Q: What does r2SCAN meta-GGA give for Er6Zn23Ge [Fm-3m, no. 225]?
A: The electrons per atom (filled shells, Ge 4p) is 3.2 and the band centre from the Fermi level (filled shells, Ge 4p) is -1.92 eV.

Task: estimate the r2SCAN meta-GGA result for Sr2CaIrO6 [I4/m].
Answer: electrons per atom (filled shells, Ir 5d) 6.0, band centre from the valence band top (filled shells, Ir 5d) -5.21 eV, electrons per atom (filled shells, O 2p) 5.1 and band centre from the valence band top (filled shells, O 2p) -2.71 eV

Task: estimate the r2SCAN meta-GGA result for Zr2PdGa [P4/mmm, no. 123].
Answer: electrons per atom (filled shells, Zr 4d) 3.1, band centre from the Fermi level (filled shells, Zr 4d) -1.98 eV, electrons per atom (filled shells, Pd 4d) 9.2, band centre from the Fermi level (filled shells, Pd 4d) -3.67 eV, electrons per atom (filled shells, Ga 4s) 1.2 and band centre from the Fermi level (filled shells, Ga 4s) -6.74 eV

Task: estimate the r2SCAN meta-GGA result for MgRh3In3 [R-3m].
Answer: electrons per atom (filled shells, Rh 4d) 8.6, band centre from the Fermi level (filled shells, Rh 4d) -2.49 eV, electrons per atom (filled shells, In 5s) 1.1, band centre from the Fermi level (filled shells, In 5s) -6.53 eV, electrons per atom (filled shells, In 5p) 2.1 and band centre from the Fermi level (filled shells, In 5p) -3.63 eV

Task: estimate the r2SCAN meta-GGA result for Ba2PrPaO6 [P21/c].
Answer: electrons per atom (filled shells, Ba 5p) 5.9, band centre from the valence band top (filled shells, Ba 5p) -10.78 eV, electrons per atom (filled shells, Pr 5d) 1.3, band centre from the valence band top (filled shells, Pr 5d) -2.05 eV, electrons per atom (filled shells, Pa 6d) 1.7 and band centre from the valence band top (filled shells, Pa 6d) -2.45 eV

Q: What does r2SCAN+rVV10 give for Ca5Sn2Te2 [Cmce, no. 64]?
A: The electrons per atom (filled shells, Te 5p) is 5.3 and the band centre from the valence band top (filled shells, Te 5p) is -3.04 eV.

Task: estimate the r2SCAN meta-GGA result for ordered RbSr0.5Ca0.5F3 [P21/c, no. 14].
Answer: electrons per atom (filled shells, Rb 4p) 6.0, band centre from the valence band top (filled shells, Rb 4p) -6.90 eV, electrons per atom (filled shells, F 2p) 5.8 and band centre from the valence band top (filled shells, F 2p) -0.51 eV

Q: What does r2SCAN+rVV10 give for Sr2GeSe4 [Ama2]?
A: The electrons per atom (filled shells, Ge 4s) is 1.3, the band centre from the valence band top (filled shells, Ge 4s) is -9.04 eV, the electrons per atom (filled shells, Ge 4p) is 2.3, the electrons per atom (filled shells, Se 4p) is 4.9 and the band centre from the valence band top (filled shells, Se 4p) is -1.57 eV.

Task: estimate the r2SCAN meta-GGA result for Zr2OsPdSb2 [I-42d, no. 122].
Answer: electrons per atom (filled shells, Zr 4d) 3.0, band centre from the valence band top (filled shells, Zr 4d) -2.01 eV, electrons per atom (filled shells, Os 5d) 7.3, band centre from the valence band top (filled shells, Os 5d) -2.00 eV, electrons per atom (filled shells, Pd 4d) 9.2 and band centre from the valence band top (filled shells, Pd 4d) -3.90 eV

Q: What does r2SCAN+rVV10 give for C12H11HgI2N3O2 [P-1, no. 2]?
A: The electrons per atom (filled shells, N 2p) is 3.4, the band centre from the valence band top (filled shells, N 2p) is -5.35 eV, the electrons per atom (filled shells, H 1s) is 0.6, the band centre from the valence band top (filled shells, H 1s) is -6.19 eV, the electrons per atom (filled shells, I 5p) is 5.5 and the band centre from the valence band top (filled shells, I 5p) is -2.00 eV.

Task: estimate the r2SCAN+rVV10 result for Tl9ThTe6 [I4/m].
Answer: electrons per atom (filled shells, Tl 6s) 1.8, band centre from the Fermi level (filled shells, Tl 6s) -6.11 eV, electrons per atom (filled shells, Tl 6p) 1.2, electrons per atom (filled shells, Th 6d) 2.4, electrons per atom (filled shells, Th 5f) 0.6 and band centre from the Fermi level (filled shells, Th 5f) -2.39 eV

Task: estimate the r2SCAN meta-GGA result for Mg3In3Sn2 [Pmmm, no. 47].
Answer: electrons per atom (filled shells, In 5s) 1.4, band centre from the Fermi level (filled shells, In 5s) -5.06 eV, electrons per atom (filled shells, In 5p) 2.3, band centre from the Fermi level (filled shells, In 5p) -3.53 eV, electrons per atom (filled shells, Sn 5s) 1.6 and band centre from the Fermi level (filled shells, Sn 5s) -6.99 eV